Computed values

Compound, Symmetry, Case, Theory, Remark, Result
cubic zinc sulfide, F-43m, "substitutional Cl on the S site at the Zn-core 30° Shockley partial, Burgers vector 1/6⟨112⟩, line along ⟨110⟩, glide plane (111), core structure: glide set, unreconstructed, one defect per 15.2 Å of line", HSE06 on r2SCAN geometries, "the same calculation in r2SCAN missed its lab check in Si; only the best place tried, as it's hardly bound or is repelled; includes the potential of a charged line, which depends on the cell", "E_b to the dislocation (q = +1, E_b > 0 attractive) -0.29 eV"
cubic gallium arsenide, F-43m, "substitutional Au on the Ga site at the As core of the Lomer edge dislocation, Burgers vector 1/2⟨110⟩, line along ⟨110⟩, glide plane (001), core structure: 5/7 ring, one defect per 16.0 Å of line", r2SCAN meta-GGA, "this method missed its lab check in Si; the clean dislocation would itself be charged; includes the potential of a charged line, which depends on the cell; the crystal between the cell's cores is strongly sheared", "binding energy to the dislocation, positive if they attract, Fermi level 47% of the way up the gap, charge -2 at the core and -1 in the bulk 1.65 eV"
hexagonal silicon carbide, P63mc, "Si interstitial at the Si-core 90° basal Shockley partial dislocation, 4H polytype, Burgers vector 1/3⟨1-100⟩, line along ⟨11-20⟩, glide plane (0001), core structure: glide set, with the single-period reconstruction, one defect per 12.3 Å of line", dielectric-dependent r2SCAN hybrid on r2SCAN geometries, the same calculation in r2SCAN missed its lab check in Si; may include the metastable core's own relaxation, "binding energy to the dislocation (positive = attractive) for a mid-gap Fermi level, charge state 0 at the core and +2 in the bulk 4.07 eV"
cubic silicon, Fd-3m, "Ni interstitial at the 90° Shockley partial dislocation, Burgers vector 1/6⟨112⟩, line along ⟨110⟩, glide plane (111), core structure: glide set, with the single-period reconstruction, one defect per 15.4 Å of line", r2SCAN meta-GGA, "this method missed its lab check; the clean core has a lower form, which was corrected for", "E_b to the dislocation (q = 0, E_b > 0 attractive) 0.66 eV"
cubic indium phosphide, F-43m, "substitutional Cu on the In site at the P-core 30° Shockley partial, Burgers vector 1/6⟨112⟩, line along ⟨110⟩, glide plane (111), core structure: glide set, with its core atoms paired along the line, one defect per 16.7 Å of line", r2SCAN meta-GGA, "this method missed its lab check in Si; includes the potential of a charged line, which depends on the cell", "E_b to the dislocation (E_b > 0 attractive), E_F − E_VBM = 0.49 eV 0.57 eV; E_b to the dislocation (E_b > 0 attractive), E_F − E_VBM = 0.99 eV 0.38 eV"
cubic zinc telluride, F-43m, "substitutional Cl on the Te site at the Zn-core 30° Shockley partial, Burgers vector 1/6⟨112⟩, line along ⟨110⟩, glide plane (111), core structure: glide set, unreconstructed, one defect per 17.3 Å of line", dielectric-dependent r2SCAN hybrid on r2SCAN geometries, "the same calculation in r2SCAN missed its lab check in Si; includes the potential of a charged line, which depends on the cell", "binding energy to the dislocation (positive = attractive) for a mid-gap Fermi level, charge state -1 at the core and +1 in the bulk 0.39 eV"
cubic niobium, Im-3m, "S_Nb at the 1/2⟨111⟩ screw dislocation, Burgers vector 1/2⟨111⟩, line along ⟨111⟩, one defect per 8.5 Å of line", DFT (PBEsol), the same calculation in r2SCAN missed its lab check in other metals, "defect–dislocation binding energy, positive for attraction 0.86 eV"
ZnO, P63mc, "interstitial Na at the perfect basal screw dislocation, Burgers vector 1/3⟨11-20⟩, line along ⟨11-20⟩, core structure: shuffle set, in the middle of a six-membered ring, one defect per 12.9 Å of line", HSE06 on r2SCAN geometries, the same calculation in r2SCAN missed its lab check in Si, "E_b to the dislocation (q = +1, E_b > 0 attractive) 0.31 eV"
AlN, P63mc, "H on N's site at the threading mixed (a+c) dislocation, Burgers vector 1/3⟨11-23⟩, line along [0001], glide plane (1-100), lowest core structure found, one defect per 10.0 Å of line", r2SCAN meta-GGA, "this method missed its lab check in Si; the core shifts or is rebuilt, so it depends on the defects' spacing; may not be converged with the cell's size", "E_b to the dislocation (q = +2, E_b > 0 attractive) 3.61 eV; E_b to the dislocation (q = +1, E_b > 0 attractive) 3.45 eV; E_b to the dislocation (q = 0, E_b > 0 attractive) 3.84 eV; E_b to the dislocation (q = -1, E_b > 0 attractive) 4.88 eV; E_b to the dislocation (q = -2, E_b > 0 attractive) 6.53 eV"
cubic gallium antimonide, F-43m, "Mg_Ga at the Ga core of the 30° Shockley partial dislocation, Burgers vector 1/6⟨112⟩, line along ⟨110⟩, glide plane (111), core structure: glide set, with its core atoms paired along the line, one defect per 17.3 Å of line", r2SCAN meta-GGA, "this method missed its lab check in Si; includes the potential of a charged line, which depends on the cell", "E_b to the dislocation (E_b > 0 attractive), E_F − E_VBM = 0.09 eV 0.22 eV; E_b to the dislocation (E_b > 0 attractive), E_F − E_VBM = 0.36 eV 0.22 eV"
GaP, F-43m, "Ga vacancy at the P core of the 30° Shockley partial, Burgers vector 1/6⟨112⟩, line along ⟨110⟩, glide plane (111), core structure: glide set, with its core atoms paired along the line, one defect per 15.4 Å of line", r2SCAN meta-GGA, this method missed its lab check in Si; a neighbour fills the vacancy at the core or in the bulk, "E_b to the dislocation (q = 0, E_b > 0 attractive) 1.53 eV"
Ta, Im-3m, "Co on Ta's site at the 1/2⟨111⟩ edge dislocation, Burgers vector 1/2⟨111⟩, line along ⟨112⟩, glide plane (110), one defect per 8.0 Å of line", r2SCAN on PBEsol geometries, this method missed its lab check, "defect–dislocation binding energy, positive for attraction 0.78 eV"